Computed values

CrPO5 in P4/n
functional: r2SCAN+rVV10
net moment: 0.14 μB per atom

ordered AlAs0.8Sb0.2 in Imm2
functional: DD-r2SCANH
calculated widest gap near the Fermi level: 1.731 eV
calculated gap between filled and empty levels: 1.731 eV